Within r2SCAN, PdPtSi [I4̄m2, no. 119] is found to have a mean surface energy of the equilibrium shape of 1.32 J/m², a flatness of the equilibrium shape of 1.01, an elongation of the equilibrium shape of 1, a sphericity of the equilibrium shape of 0.93 and a formation energy of a 5 nm particle of -0.556 eV per atom.

Ta₇Se₂S [Cm, no. 8] was studied in r²SCAN+rVV10, where its mean surface energy of the equilibrium shape equals 0.69 J/m², its share of the equilibrium shape on its main form of face equals 74 %, its flatness of the equilibrium shape equals 5.3, its elongation of the equilibrium shape equals 1.22, its sphericity of the equilibrium shape equals 0.57 and its formation energy of a 5 nm particle equals -0.337 eV per atom.

Within r2SCAN, Sn₂NbO₄ [P4₂/m, no. 84] is found to have a mean surface energy of the equilibrium shape of 0.49 J/m², a share of the equilibrium shape on its main form of face of 60 %, a flatness of the equilibrium shape of 1, an elongation of the equilibrium shape of 1.73, a sphericity of the equilibrium shape of 0.87 and a formation energy of a 5 nm particle of -1.897 eV per atom.

Within r2SCAN, Hf9PdZn3Pb [Cmcm] is found to have a mean surface energy of the equilibrium shape of 0.27 J/m², a share of the equilibrium shape on its main form of face of 90 % and an elongation of the equilibrium shape of 1.

Within r²SCAN+rVV10, RbGa₃Te₄ [P2/m, no. 10] is found to have a mean surface energy of the equilibrium shape of 0.26 J/m², a share of the equilibrium shape on its main form of face of 38 %, a flatness of the equilibrium shape of 1.25, a sphericity of the equilibrium shape of 0.85 and a formation energy of a 5 nm particle of -0.521 eV per atom.

Within r²SCAN+rVV10, Ba3Zr2S7 [Pnma] is found to have a mean surface energy of the equilibrium shape of 0.62 J/m², a share of the equilibrium shape on its main form of face of 23 %, a flatness of the equilibrium shape of 1.03, an elongation of the equilibrium shape of 1.6, a sphericity of the equilibrium shape of 0.92 and a formation energy of a 5 nm particle of -2.073 eV per atom.

Sb₄SiS₈ [F4̄3m, no. 216] was studied in r2SCAN, where its mean surface energy of the equilibrium shape equals 0.12 J/m², its flatness of the equilibrium shape equals 1, its elongation of the equilibrium shape equals 1, its sphericity of the equilibrium shape equals 0.93 and its formation energy of a 5 nm particle equals -0.334 eV per atom.

Within r²SCAN+rVV10, Rb₂Sr₃Si₄Te₄O₂₄ [R3̄, no. 148] is found to have a mean surface energy of the equilibrium shape of 0.51 J/m², a share of the equilibrium shape on its main form of face of 70 %, a flatness of the equilibrium shape of 4.57, an elongation of the equilibrium shape of 1 and a formation energy of a 5 nm particle of -2.170 eV per atom.

Y₃InSbAsTe₂ [R3m, no. 160] was studied in r2SCAN, where its mean surface energy of the equilibrium shape equals 0.29 J/m², its share of the equilibrium shape on its main form of face equals 59 %, its flatness of the equilibrium shape equals 3.56, its elongation of the equilibrium shape equals 1, its sphericity of the equilibrium shape equals 0.69 and its formation energy of a 5 nm particle equals -1.272 eV per atom.

Within r²SCAN+rVV10, Zr₃Pb₂B₄ [P3̄m1, no. 164] is found to have a mean surface energy of the equilibrium shape of 0.89 J/m², a share of the equilibrium shape on its main form of face of 70 %, a flatness of the equilibrium shape of 4.34, an elongation of the equilibrium shape of 1, a sphericity of the equilibrium shape of 0.65 and a formation energy of a 5 nm particle of -0.569 eV per atom.

KO₂ [Immm, no. 71] was studied in r2SCAN, where its mean surface energy of the equilibrium shape equals 0.17 J/m², its share of the equilibrium shape on its main form of face equals 64 %, its flatness of the equilibrium shape equals 1.05, its elongation of the equilibrium shape equals 1.1 and its formation energy of a 5 nm particle equals -0.920 eV per atom.

Within r2SCAN, Na₂SrGeSb₂(PO₄)₆ [C2/c, no. 15] is found to have a mean surface energy of the equilibrium shape of 0.74 J/m², a flatness of the equilibrium shape of 2.07, an elongation of the equilibrium shape of 1.21 and a formation energy of a 5 nm particle of -2.177 eV per atom.